| crystal | space group | theory | bandwidth of hyperbolic dispersion [eV] | mean interband ε″ (800–2500 nm) |
|---|---|---|---|---|
| Sc5MgZn4 | P4/mmm | r2SCAN meta-GGA | 0.00 | 22 |